First-principles data

formula & case & functional & remark & total energy relative to the AbBcA BaCcB stacking [meV per unit cell] & interlayer distance between facing atomic planes [Å] \\
\hline
a bilayer of α-In2Se3-type In2S3 (fourfold side up) on α-In2Se3-type In2S3 (fourfold side down) midway between AbBcA BaCcB and AbBcA CbAaC stacking & at -2% biaxial strain, sites lettered from the bottom, anions in capitals & DFT (LDA) & not checked against measurements; a layer's own planes slip at some shifts, so it may keep its form only by symmetry & 19.10 & 2.956 \\